clean Cu(111) surface, surface Cu atom (bonded to 9 Cu, and to Si of the adsorbate; 0.1 Å above the adsorbate-free surface's top heavy atom) beside the adsorbed product of the step SiH2* → SiH* + H* (earlier: SiH4 dissociates at its bond to H, then the fragment gives H to the face), θ = 1.14 nm⁻²
functional: r²SCAN on r²SCAN+rVV10 geometries
remark: the product may have lower forms
Q_Bader of Cu (ground state): -0.03 e
Bader charge of Cu with the core hole (hole charge included): 0.48 e

GaP (space group F-43m), Mg on Ga's site at the Ga core of the 30° Shockley partial, Burgers vector 1/6⟨112⟩, line along ⟨110⟩, glide plane (111), core structure: glide set, with its core atoms paired along the line, one defect per 15.4 Å of line
functional: HSE06 on r²SCAN geometries
remark: not checked against measurements; includes the potential of a charged line, which depends on the cell
(+1/-1) transition level above the bulk valence band maximum for the defect at the dislocation core: 1.04 eV

one Zr atom on free-standing monolayer 1T-PtSe2 with two Se vacancies, one in each face and as close as they can be
functional: rev-vdW-DF2 on r²SCAN+rVV10 geometries
remark: the same calculation in r2SCAN+rVV10 missed its lab check; may not be converged
transition-state energy for penetration relative to the free atom: -6.93 eV
energy at the through-sheet saddle point with respect to an adatom on the defect-free sheet: -2.87 eV

monoclinic ZrO₂(1̄11) hydroxylated to 4.5 bridged OH groups/nm², surface Zr atom (bonded to 6 O, and to N of the adsorbate; 1.5 Å below the adsorbate-free surface's top heavy atom; one of 2 alike) beside the adsorbed product of the step O-H* + Ti(NMe2)4 → O-Ti(NMe2)3* + HNMe2, θ = 0.75 nm⁻²
functional: PBEsol ΔSCF on r²SCAN+rVV10 geometries
remark: its lab check passed, but had no case like this; the product may have lower forms; less sure for a transition metal in a compound
XPS chemical shift of Zr 3d5/2 from the substrate component: -0.11 eV